Calculated properties

Eu4N2HBr (R-3m) by r²SCAN+U, with Eu²⁺ and U = 5 eV -> E_g (r2SCAN+U, 4f electrons included) 0.60 eV
SrEu(CO3)2 (Pm) by r²SCAN+U, with Eu²⁺ and U = 5 eV -> E_g (r2SCAN+U, 4f electrons included) 2.95 eV
Eu2AlH6Cl (P-3m1) by r²SCAN+U, with Eu²⁺ and U = 5 eV -> E_g (r2SCAN+U, 4f electrons included) 1.76 eV
PrSeS (P21/c), U: 5, valence: 3 by r²SCAN+U, with Pr³⁺ and U = 5 eV -> E_g (r2SCAN+U, 4f electrons included) 0.95 eV
Eu2IrPt (Amm2) by r²SCAN+U, with Eu²⁺ and U = 5 eV -> E_g (r2SCAN+U, 4f electrons included) 0.00 eV
SrEu2Cl6 (Immm) by r²SCAN+U, with Eu²⁺ and U = 5 eV -> E_g (r2SCAN+U, 4f electrons included) 3.87 eV
Eu2ZnH4Cl2 (C2) by r²SCAN+U, with Eu²⁺ and U = 5 eV -> E_g (r2SCAN+U, 4f electrons included) 3.00 eV
Eu2ZnH4I2 (C2) by r²SCAN+U, with Eu²⁺ and U = 5 eV -> E_g (r2SCAN+U, 4f electrons included) 2.82 eV
Ba3EuO3Cl3 (R3), U: 5, valence: 3 by r²SCAN+U, with Eu³⁺ and U = 5 eV -> E_g (r2SCAN+U, 4f electrons included) 2.07 eV
NaEu2ReH6 (Fm-3m) by r²SCAN+U, with Eu²⁺ and U = 5 eV -> E_g (r2SCAN+U, 4f electrons included) 1.75 eV
CaEu2H5Br (R3m) by r²SCAN+U, with Eu²⁺ and U = 5 eV -> E_g (r2SCAN+U, 4f electrons included) 0.00 eV